First-principles data

Within HSE06 hybrid DFT, Ag₂AlBSe₄ in #82 (remark: doubtful: it includes the strain energy of another functional's geometry) is found to have an energy of mixing from AgAlSe2 and AgBSe2 in the I-42d structure of 7.017 meV/atom.